interstitially incorporated Rh in amorphous HfSiO4, charge state -1, averaged over the lowest-energy site in each cell
functional: DFT-r2SCAN
remark: this method missed its lab check; a learned potential made the glass
separation of the rhodium atom from its closest neighbor: 2.03 Å

Mo [Im-3m], rhodium replacing molybdenum at the pure edge (1/2)⟨111⟩ dislocation, b = 1/2⟨111⟩, ξ ∥ ⟨112⟩, (110) glide plane, defect repeated periodically every 7.7 Å along the line
functional: DFT-PBEsol
shortest interatomic distance to Rh in the bulk crystal: 2.75 Å
Löwdin atomic charge on Rh (bulk): 0.17 e

interstitially incorporated Rh in amorphous SiO2, charge state +2, averaged over the lowest-energy site in each cell
functional: DFT-r2SCAN
remark: this method missed its lab check; a learned potential made the glass
separation of the rhodium atom from its closest neighbor: 2.05 Å

an extra Rh atom in hydrogenated amorphous silicon carbide (SiC:H) with 42% H, charge 0, mean over cells' lowest sites
functional: DFT-r2SCAN
remark: this method missed its lab check; the glass is a bond-switching model; charge or spin leaves the guest in some cells
separation of the rhodium atom from its closest neighbor: 1.69 Å